- cubic calcium yttrium oxide CaY$_{2}$O$_{4}$ in Fd$\bar{3}$m, point defect $\mathrm{V_{Ca}}$: r2SCAN, against HSE06's band edges depth ΔE of the deepest defect level from the closer of E$_{c}$ and E$_{v}$ 1.76 eV
- Cu2CdGeTe4 in I-42m, interstitial H: r2SCAN+rVV10, against HSE06's band edges depth ΔE of the deepest defect level from the closer of E$_{c}$ and E$_{v}$ 0.21 eV, donor depth below E$_{c}$ 0.21 eV, acceptor level above the VBM 0.47 eV, formation energy of H_i⁺ at the VBM 1.40 eV
- BiTaO4 in P-1, interstitial Co: r2SCAN, against HSE06's band edges depth ΔE of the deepest defect level from the closer of E$_{c}$ and E$_{v}$ 1.80 eV
- orthorhombic calcium platinum antimonide Ca$_{3}$PtSb$_{2}$ in Pnma, point defect $\mathrm{H_{i}}$: a hydrogen-like model (on r2SCAN+rVV10's band mass) (remark: a hydrogen-like estimate) depth ΔE of the deepest defect level from the closer of E$_{c}$ and E$_{v}$ 0.02 eV, acceptor level above the VBM 0.02 eV
- Sn3GeO8 in Immm, interstitial Co: r2SCAN, against HSE06's band edges depth ΔE of the deepest defect level from the closer of E$_{c}$ and E$_{v}$ 1.11 eV
- In4Sn3O12 in P-1, interstitial I: r2SCAN, against HSE06's band edges depth ΔE of the deepest defect level from the closer of E$_{c}$ and E$_{v}$ 1.18 eV
- Bi2Se3 in C2/m, interstitial H: a hydrogen-like model (on r2SCAN+rVV10's band mass) (remark: a hydrogen-like estimate) depth ΔE of the deepest defect level from the closer of E$_{c}$ and E$_{v}$ 0.00 eV, donor depth below E$_{c}$ 0.00 eV
- cubic magnesium cadmium oxide MgCd$_{3}$O$_{4}$ in P$\bar{4}$3m, point defect $\mathrm{Ni_{i}}$: r2SCAN, against HSE06's band edges depth ΔE of the deepest defect level from the closer of E$_{c}$ and E$_{v}$ 0.28 eV
- alpha-PbO2-type SnO$_{2}$ in Pbcn, point defect $\mathrm{Co_{i}}$: r2SCAN, against HSE06's band edges depth ΔE of the deepest defect level from the closer of E$_{c}$ and E$_{v}$ 1.17 eV
- rhombohedral strontium molybdenum oxide Sr$_{3}$MoO$_{6}$ in R$\bar{3}$, point defect $\mathrm{Ge_{Mo}}$: r2SCAN, against HSE06's band edges depth ΔE of the deepest defect level from the closer of E$_{c}$ and E$_{v}$ 1.91 eV
- orthorhombic gallium niobium oxide GaNb$_{3}$O$_{9}$ in Pmc2$_{1}$, point defect $\mathrm{Zn_{i}}$: r2SCAN, against HSE06's band edges depth ΔE of the deepest defect level from the closer of E$_{c}$ and E$_{v}$ 0.41 eV
- Sr3N2 in Ia-3, Ge on N's site: r2SCAN+rVV10, against HSE06's band edges depth ΔE of the deepest defect level from the closer of E$_{c}$ and E$_{v}$ 0.55 eV, Ge donor level below the conduction band minimum 0.55 eV, Ge acceptor ionization energy 1.22 eV
- tetragonal La$_{2}$MgO$_{2}$Se$_{2}$ in P$\bar{4}$m2, point defect $\mathrm{Ca_{La}}$: r2SCAN, against HSE06's band edges depth ΔE of the deepest defect level from the closer of E$_{c}$ and E$_{v}$ 0.55 eV, acceptor level above the VBM 0.55 eV
- RuO4 in P-43n, N on O's site: r2SCAN+rVV10, against HSE06's band edges depth ΔE of the deepest defect level from the closer of E$_{c}$ and E$_{v}$ 1.52 eV, donor depth below E$_{c}$ 1.52 eV
- stibioclaudetite (SbAsO$_{3}$) in P2$_{1}$/c, point defect $\mathrm{Ge_{As}}$: r2SCAN+rVV10, against HSE06's band edges depth ΔE of the deepest defect level from the closer of E$_{c}$ and E$_{v}$ 1.81 eV, donor depth below E$_{c}$ 2.69 eV, dopant acceptor ionization energy E$_{A}$ − E$_{V}$ 1.81 eV
- M-type YTaO$_{4}$, point defect $\mathrm{Mg_{i}}$: r2SCAN, against HSE06's band edges depth ΔE of the deepest defect level from the closer of E$_{c}$ and E$_{v}$ 1.21 eV
- cubic Ga$_{4}$As$_{3}$P in P$\bar{4}$3m, point defect $\mathrm{Cu_{Ga}}$: r2SCAN, against HSE06's band edges depth ΔE of the deepest defect level from the closer of E$_{c}$ and E$_{v}$ 0.66 eV
- cubic indium gallium antimonide InGa$_{7}$Sb$_{8}$ in F$\bar{4}$3m, point defect $\mathrm{Be_{Ga}}$: a hydrogen-like model (on r2SCAN+rVV10's band mass) (remark: a hydrogen-like estimate) depth ΔE of the deepest defect level from the closer of E$_{c}$ and E$_{v}$ 0.02 eV, beryllium acceptor ionization energy 0.02 eV
- cubic Mg$_{3}$P$_{2}$, point defect $\mathrm{Ge_{P}}$: r2SCAN+rVV10, against HSE06's band edges depth ΔE of the deepest defect level from the closer of E$_{c}$ and E$_{v}$ 1.09 eV, Ge donor level below the conduction band minimum 1.65 eV, Ge acceptor ionization energy 1.14 eV
- As2Te2S in R-3m, interstitial Al: r2SCAN+rVV10, against HSE06's band edges (remark: relaxed again to a volume 8% larger than its try's) depth ΔE of the deepest defect level from the closer of E$_{c}$ and E$_{v}$ 0.43 eV
- monoclinic Sr$_{3}$Ge$_{2}$Se$_{7}$ in P2$_{1}$/c, point defect $\mathrm{Na_{Sr}}$: r2SCAN+rVV10, against HSE06's band edges depth ΔE of the deepest defect level from the closer of E$_{c}$ and E$_{v}$ 0.62 eV, donor depth below E$_{c}$ 2.06 eV, acceptor level above the VBM 0.62 eV
- Bi6MoO12 in R-3, interstitial Zn: r2SCAN, against HSE06's band edges depth ΔE of the deepest defect level from the closer of E$_{c}$ and E$_{v}$ 0.18 eV
- trigonal cadmium zinc telluride CdZn$_{4}$Te$_{5}$ in P3m1, point defect $\mathrm{Sb_{Te}}$: r2SCAN+rVV10, against HSE06's band edges depth ΔE of the deepest defect level from the closer of E$_{c}$ and E$_{v}$ 0.74 eV, acceptor level above the VBM 0.74 eV
- tetragonal silver mercury indium telluride Ag$_{3}$Hg$_{2}$In$_{3}$Te$_{8}$ in P$\bar{4}$, point defect $\mathrm{H_{i}}$: a hydrogen-like model (on r2SCAN+rVV10's band mass) (remark: a hydrogen-like estimate) depth ΔE of the deepest defect level from the closer of E$_{c}$ and E$_{v}$ 0.01 eV, donor depth below E$_{c}$ 0.01 eV
- Bi4SeS5 in C2/m, interstitial H: a hydrogen-like model (on r2SCAN+rVV10's band mass) (remark: a hydrogen-like estimate) depth ΔE of the deepest defect level from the closer of E$_{c}$ and E$_{v}$ 0.00 eV, donor depth below E$_{c}$ 0.00 eV
- rhombohedral rubidium yttrium sulfide RbYS$_{2}$ in R$\bar{3}$m, point defect $\mathrm{P_{S}}$: r2SCAN+rVV10, against HSE06's band edges depth ΔE of the deepest defect level from the closer of E$_{c}$ and E$_{v}$ 1.36 eV, donor depth below E$_{c}$ 2.48 eV, acceptor level above the VBM 1.36 eV
- scheelite-type ScVO4 in I41/a, interstitial Ti: r2SCAN, against HSE06's band edges depth ΔE of the deepest defect level from the closer of E$_{c}$ and E$_{v}$ 1.69 eV
- pyrite-type GeN2 in Pa-3, Li on Ge's site: r2SCAN, against HSE06's band edges depth ΔE of the deepest defect level from the closer of E$_{c}$ and E$_{v}$ 0.89 eV
- CaBi2O6 in P-31m, interstitial Cu: r2SCAN, against HSE06's band edges depth ΔE of the deepest defect level from the closer of E$_{c}$ and E$_{v}$ 0.97 eV
- cubic magnesium cadmium telluride MgCd$_{3}$Te$_{4}$ in P$\bar{4}$3m, point defect $\mathrm{H_{i}}$: r2SCAN+rVV10, against HSE06's band edges depth ΔE of the deepest defect level from the closer of E$_{c}$ and E$_{v}$ 0.86 eV, donor depth below E$_{c}$ 0.86 eV, acceptor level above the VBM 1.14 eV, formation energy of H_i⁺ at the VBM 1.07 eV
- cubic zinc beryllium selenide ZnBe$_{3}$Se$_{4}$ in P$\bar{4}$3m, point defect $\mathrm{Li_{Be}}$: a hydrogen-like model (on r2SCAN's band mass) (remark: a hydrogen-like estimate) depth ΔE of the deepest defect level from the closer of E$_{c}$ and E$_{v}$ 0.19 eV, acceptor level above the VBM 0.19 eV
- monoclinic Bi$_{2}$O$_{2}$(SO$_{4}$) in C2/c, point defect $\mathrm{H_{i}}$: r2SCAN+rVV10, against HSE06's band edges depth ΔE of the deepest defect level from the closer of E$_{c}$ and E$_{v}$ 0.92 eV, donor depth below E$_{c}$ 0.92 eV, acceptor level above the VBM 3.12 eV, formation energy of H_i⁺ at the VBM -1.26 eV